Computed values

Q: What does DFT (PBE) give for CsCl-type TaMo (+1.5% equibiaxial strain in (111), other strain components zero)?
A: The density of electronic states g(E) within roughly 0.2 eV on either side of the Fermi level is 0.677 states/eV per atom, the average electron speed at the Fermi level is 7.058 10⁵ m/s, the E(ε) − E(0) is 11.04 meV per atom and the ⟨σ∥⟩ (tension positive) is 6.939 GPa.

Q: What does DFT (PBEsol) give for Pb2SnS2Te in Immm?
A: The atomic volume is 27.3 Å^3/atom.

Q: What does DFT (r2SCAN) give for Pb5SiC2 in P3m1?
A: The density of electronic states g(E) within roughly 0.2 eV on either side of the Fermi level is 0.476 states/eV per atom.

Q: What does DFT (PBEsol) give for SnSi2CGe2 in P3m1, #156?
A: The density of electronic states g(E) within roughly 0.2 eV on either side of the Fermi level is 0.276 states/eV per atom.